NiIrCo (space group P3m1) (sheared by +4.5% between the [0001] and [11-20] axes) was studied in PET-OMat-S (machine-learned potential), where its E_strain equals 7.704 meV/atom and its τ_shear equals 4.402 GPa. LaY3O6 (space group R3) (ε_biax = -1% in the (0001) plane) was studied in PBEsol, where its E_strain equals 2.847 meV/atom and its mean biaxial stress (tension positive) equals -2.908 GPa. Sn2GeSeTe2 (space group P3m1) (biaxially strained by +1% in the (0001) plane, cell otherwise fixed) was studied in LDA, where its E_strain equals 1.977 meV/atom and its mean biaxial stress (tension positive) equals 1.125 GPa. Within PET-OMat-S (machine-learned potential), Sc3CoBC3 (space group Cm) (-1.5% strain applied along the [100] axis) is found to have an E_strain of 2.240 meV/atom and a stress along the uniaxial loading direction (positive for tension) of -4.127 GPa. Ag3Cu3Sn2 (space group Pmm2) (biaxially strained by +1.5% in the (100) plane, cell otherwise fixed) was studied in PBE (remark: doubtful), where its E_strain equals 4.051 meV/atom. SnPbSi4Ge6 (space group Pm) (ε_biax = -3% in the (010) plane) was studied in PET-OMat-S (machine-learned potential), where its E_strain equals 18.93 meV/atom and its mean biaxial stress (tension positive) equals -4.108 GPa. ordered Hf0.5Zr0.5N (space group Pmmn) (ε_biax = +2% in the (001) plane) was studied in PBEsol, where its E_strain equals 16.20 meV/atom and its mean biaxial stress (tension positive) equals 10.88 GPa. ordered Si0.5Ge0.5 (space group Pmma) (biaxially strained by -3% in the (100) plane, cell otherwise fixed) was studied in PBE, where its E_strain equals 25.30 meV/atom and its mean biaxial stress (tension positive) equals -6.476 GPa.